At the ωB97M-V/SMD//B3LYP-D4 level, H2O2-mediated oxidation of the Si-Si bond of SiF3-SiF3 (cluster model for Si) in water (3 additional explicit water molecules, 1 M etchant, stepwise oxidation) (remark: this method missed its lab check) shows a G(TS5) − G(separated reactants) for H transfer at 25 °C of -0.5 kJ/mol, a Gibbs free energy at 25 °C of adduct intermediate Int5 referenced to the infinitely separated reactants of -4.5 kJ/mol, a Gibbs free energy of intermediate 6 (adduct) relative to the separated reactants at 25 °C of -8.7 kJ/mol, a Gibbs energy of the seventh transition state relative to the separated reactants (2 Si-O bonds form, Si-Si breaks, O-O breaks and H transfer, 25 °C) of 9.7 kJ/mol and a ΔGPC relative to isolated reactants (T = 25 °C) of -599.2 kJ/mol.
At the ωB97M-V/C-PCM//B3LYP-D4 level, the aqueous cleavage of the Si-N bond of SiF3-N(CH3)SiH3 (a cluster model of SiCN) by water (helped by H3PO4) (3 further explicit waters, etchant at 1 mol/L, associative path) (remark: this method missed its lab check; no saddle was found, so a constrained structure stands in for it) shows a free energy of TS5 (Si-N bond breaking) at 25 °C with respect to the separated reactants of 11.4 kJ/mol.